DFT results

Calculations on the product complex of the gas-phase abstraction TaH3Cp2 + Cl → TaH2Cp2 + HCl (doublet) with ωB97X-D3(BJ) yield a Ta-H distance (bond that the reaction breaks) of 2.73 Å, a Ta-H Mayer bond order (bond that the reaction breaks) of 0.08, a Cl-H distance (bond that the reaction forms) of 1.33 Å and a Cl-H Mayer bond order (bond that the reaction forms) of 0.83.

Calculations on the transition state of the gas-phase insertion TaH3Cp2 + SiH2 → TaH2(SiH3)Cp2 (singlet path) with ωB97X-D3(BJ) yield a Ta-H distance (breaking bond) of 1.88 Å, a Ta-H Mayer bond order (breaking bond) of 0.46, a Ta-Si distance (forming bond) of 2.96 Å, a Ta-Si Mayer bond order (forming bond) of 0.59, a Si-H distance (forming bond) of 1.66 Å and a Si-H Mayer bond order (forming bond) of 0.48.